## unsupported (10-10) nanosheet of 4 cation layers taken from the wurtzite polymorph of ZnO (P6_3mc), bare surfaces
HSE06 on r2SCAN+rVV10 geometries results
remark: not checked against measurements
surface energy (mean of both faces): 1.01 J m-2
total energy with respect to the bulk wurtzite structure (space group P63mc): 263.8 meV per cation
absolute vacuum-level difference between the two surfaces: 0.01 eV

## monoclinic (P21/c) HfO2 with La on 6.25% of the cation sites and compensating vacancies on 1.56% of the O sites, clamped to the polar phase's (111) plane at +1% biaxial strain, in its own lowest orientation, one quasi-random Hf30La2O63 cell
r2SCAN+rVV10 results
remark: not checked against measurements
one third of the trace of the static dielectric tensor at fixed strain: 19.1
clamped out-of-plane static dielectric constant, long axis tilted ~55° and 2-fold axis ~55° from the film normal, the normal lying within the obtuse angle: 20.4
mean high-frequency relative permittivity: 4.73
lowest principal low-frequency permittivity at constant strain, electronic plus ionic: 16.7
intermediate principal clamped static permittivity ε^S: 19.6
maximum principal static dielectric constant, strain-clamped: 21.0

## gas-phase dissociation SiMe2I → SiMeI + CH3
ωB97M-V//ωB97X-D3(BJ) results
remark: not checked against measurements
energy required to break the bond at T = 0 K: 2.32 eV

## gaseous AlCl2(NiPr2), name: dichloro(diisopropylamido)aluminium
B2GP-PLYP-D3(BJ)//ωB97X-D3(BJ) results
remark: not checked against measurements
adiabatic ionization potential: 7.85 eV
adiabatic electron affinity: 0.63 eV
vertical photodetachment energy of the anion: 1.84 eV

## neutral Ar atom interacting with a neutral Xe atom in vacuum, state: lowest found, ratio: interaction energy / unscreened nuclear repulsion energy
scalar-relativistic r2SCAN results
remark: this method missed its lab check on noble gases' repulsion below 80 eV
screening function at an interatomic distance of 0.6 Å: 0.0432
screening function at an interatomic distance of 0.7 Å: 0.0306
screening function at an interatomic distance of 0.8 Å: 0.0228
screening function at an interatomic distance of 0.9 Å: 0.0174
screening function at an interatomic distance of 1 Å: 0.0135
screening function at an interatomic distance of 1.1 Å: 0.0105

## O–H⁺ bonded proton at the (110)-plane 180° domain wall in Pca2₁ orthorhombic HfO2, with the tetragonal pattern reversed and the polar layers in register, charge +1, defect at (0.25, 0.75, 0.25) of the non-polar parent's cell, 3-fold O site, one defect per 73 Å² of wall
PBEsol on r2SCAN+rVV10 geometries results
remark: not checked against measurements; uncorrected for its images' field, which can attract the wall
defect binding energy at the domain wall, where positive values favor binding: 0.153 eV
defect energy offset between the two domains, magnitude: 0.000 eV

## Ag at the Σ7 (111) twist grain boundary in fcc Cu, 0.86 at/nm² of solute
DFT-r2SCAN results
remark: this method missed its lab check
min. E_seg, E(most stable segregation site) − E(most stable site in bulk Cu): -0.18 eV

## non-crystalline InGaZnO4, O atom (neighbours Ga at 1.85 Å (which has 4 O), In at 2.12 Å (5 O), In at 2.15 Å (5 O); 3.6 Å from the defect) at an O vacancy (charge 0; the missing O was bonded to 3 In and 1 Ga; nearest metals Ga at 1.4 Å, In at 1.9 Å, In at 2.2 Å, In at 2.6 Å and Ga at 3.4 Å)
r2SCAN ΔSCF results
remark: not checked against measurements; a learned potential made the glass
ΔBE(O 1s) relative to the O mean in the defect-free film: -0.16 eV

## layer of atomically adsorbed N on the (010) facet of ScSi terminated by scandium and silicon (indexed with c < a < b), surface cell area 1.16 nm²
r2SCAN+rVV10//rev-vdW-DF2 results
remark: not checked against measurements
average formation energy per adsorbate at a coverage of 0.9 nm⁻², relative to gas-phase N2: -0.96 eV

## aqueous [Bi(C4H4O6)(H2O)5]⁺, distorted pentagonal bipyramidal, singlet, ligand bound by 1 alcohol O and 1 carboxyl O, protonated at alcohol O and carboxyl O; ligand, in any protonation state: L-tartrate
B3LYP-D4/C-PCM with no outer waters results
bond length from Bi to the ligand's alcohol O: 2.159 Å
Bi–O_carboxyl bond distance: 2.308 Å
shortest Bi–OH2 bond length: 2.491 Å
longest Bi–O(H2O) bond: 2.730 Å

## clean TiN(100), dicarbonyl(methylcyclopentadienyl)(nitrosyl)molybdenum adsorbed on a full inhibitor layer of bis(dimethylamino)dimethylsilane (bound by SiMe2(NMe2)2 → SiC4H12N* + C2H6N*; 1.1 per nm²), 1.78 nm² supercell
transition-state theory on rev-vdW-DF2//r2SCAN+rVV10 results
remark: not checked against measurements; it binds more strongly between the inhibitors; with estimated vibrations
activation energy for molecular desorption from the Arrhenius equation at 250 °C: 0.94 eV
log10[k_des,mol (s⁻¹)] at 150 °C: 9.0
log10[k_des,mol (s⁻¹)] at 250 °C: 11.2
log10[k_des,mol (s⁻¹)] at 350 °C: 12.6

## the reaction CHC* → C2* + H* on Rh(111)
r2SCAN+rVV10//rev-vdW-DF2 results
remark: not checked against measurements; the slab's lower magnetic state isn't used
reaction energy E_rxn, non-interacting separate adsorbates: 0.49 eV